Computed values

Formula & System & Theory & Remark & Result \\
\hline
amorphous Ga-Zn-O with Ga:Zn = 2:1 & O atom (neighbours Ga at 1.83 Å (which has 5 O), Ga at 1.88 Å (5 O), Zn at 1.91 Å (4 O)), undefected host, quenched structure no. 7, broadening width 1 eV, energies corrected to reproduce the experimental peak in ZnO & LAK with a full core hole on r2SCAN geometries & such values missed their lab check; a learned potential made the glass & O K-edge onset energy (σ = 0.25 Mb) 532.65 eV; center of gravity of the O K-edge absorption from 528 to 548 eV 539.16 eV; energy of the 1st of 2 peaks in the oxygen K-edge X-ray absorption spectrum 534.9 eV; energy of the 2nd of 2 peaks in the O K-edge XANES 545.9 eV \\
amorphous In-Zn-O with In:Zn = 1:2 & O atom (neighbours Zn at 2.01 Å (which has 4 O), Zn at 2.04 Å (5 O), In at 2.16 Å (6 O), In at 2.17 Å (5 O)), undefected host, quenched structure no. 6, broadening width 1 eV, energies corrected to reproduce the experimental peak in ZnO & r2SCAN with a full core hole & such values missed their lab check; a learned potential made the glass & O K-edge onset energy (σ = 0.25 Mb) 531.77 eV; center of gravity of the O K-edge absorption from 528 to 548 eV 538.42 eV; energy of the 1st of 2 peaks in the oxygen K-edge X-ray absorption spectrum 533.7 eV; energy of the 2nd of 2 peaks in the O K-edge XANES 537.5 eV \\
amorphous In-Ga-Zn oxide (In:Ga:Zn = 2:1:3) & O atom (of a hydroxyl; neighbours In at 2.16 Å (which has 6 O), In at 2.22 Å (5 O), Zn at 2.28 Å (5 O); H at 0.964 Å; 0.96 Å from the defect) at interstitial H (charge +1; as a hydroxyl; nearest metals In at 2.7 Å, In at 2.8 Å, Zn at 2.8 Å, Zn at 2.8 Å and Ga at 3.1 Å), 1 eV broadening, energy scale calibrated to ZnO's measured peak & r2SCAN with a full core hole & such values missed their lab check; a learned potential made the glass; includes a lasting rearrangement of the glass & O K-edge onset energy (σ = 0.25 Mb) 533.28 eV; center of gravity of the O K-edge absorption from 528 to 548 eV 539.24 eV; energy of the 1st of 2 peaks in the oxygen K-edge X-ray absorption spectrum 534.9 eV; energy of the 2nd of 2 peaks in the O K-edge XANES 539.8 eV \\
amorphous In-Ga-Zn oxide (In:Ga:Zn = 2:1:1) & O atom (neighbours In at 2.01 Å (which has 4 O), In at 2.11 Å (6 O), In at 2.13 Å (6 O)), defect-free, quenched sample 7, 1 eV broadening, energy scale calibrated to ZnO's measured peak & r2SCAN with half a core hole & such values missed their lab check; a learned potential made the glass & O K-edge onset energy (σ = 0.25 Mb) 530.97 eV; center of gravity of the O K-edge absorption from 528 to 548 eV 538.66 eV; energy of the 1st of 3 peaks in the oxygen K-edge X-ray absorption spectrum 532.8 eV; energy of the 2nd of 3 peaks in the O K-edge XANES 535.5 eV; oxygen K-edge NEXAFS peak position (3rd peak out of 3) 538.0 eV \\